VMn3Ru4 (#47) was studied in r2SCAN, where its 450 nm reflectance equals 62 %, its 550 nm reflectance equals 61 %, its 633 nm reflectance equals 60 % and its 650 nm reflectance equals 60 %.